formula; space group; case; method; remark; result; observed
Ge3C (11-20) surface; P3m1; 7.3 Å thick; DFT (PBE); -; theoretical direct gap Eg,dir 0.486 eV; -
CuZn2As2O8 (001) surface; P-1; 6.3 Å thick; DFT (PBEsol); -; conduction band minimum below the vacuum level 6.47 eV; -
Sr (strontium); Fm-3m; (001) slab, 18.0 Å thick; DFT (PBE); -; surface energy per unit area 0.34 J m-2; -
HfGa2; I41/amd; -; DFT (PBEsol); -; "unit-cell parameter a 4.006 Å; c-axis length 25.21 Å; crystal density 10.44 g cm⁻³; average nearest-neighbor distance ⟨dNN⟩ 2.748 Å; minimum nearest-neighbour distance 2.735 Å"; a = 4.046, c = 25.446 Å (HfGa2 type)
YNbPd; -; (110) film, about 9 Å thick, with Ni for the outermost Pd; DFT (PBEsol); -; WF 3.25 eV; -
PdPtSe2S2; P-1; -; DFT (PBEsol); -; volume 20.7 Å3/atom; -
KNa2BN2; I4/mmm; zinc substituting for sodium, 1 of 10 replaced; DFT-LDA; doubtful: it includes the strain energy of another functional's geometry; substitutional energy 1.52 eV; -
AgPt3Au2 (100) surface; C2; 7.0 Å thick; EAM (force field); -; surface energy per unit area 1.39 J m-2; -
GeSi3O8; C2; Al substituting for Si (site 1 of 2), 1 in 6; DFT (PBEsol); -; substitutional energy 2.74 eV; -
ordered Hf3TaTe0.5S0.5Se7; -; neutral hafnium monovacancy (site 3 of 4) in a sheet, 24-atom supercell; DFT (PBE); -; WF 5.72 eV; -
orthorhombic tritantalum pentanitride (001) surface; -; 20.7 Å thick; r2SCAN meta-GGA; doubtful: it includes the strain energy of another functional's geometry; surface energy per unit area 1.89 J m-2; -
PbScAlSnO6; R3; -; SevenNet-0 (machine-learned potential); -; bulk modulus 134 GPa; -